| crystal | symmetry | system | method | remark | E$_{form}$ [eV] |
|---|---|---|---|---|---|
| monoclinic Sn$_{7}$Si$_{5}$ | Pm, No. 6 | point defect V$_\text{Sn}^{×}$ (site 7 of 7), Si-rich environment, 24 atoms per supercell | optB86b-vdW | doubtful: it includes the strain energy of another functional's geometry | 2.43 |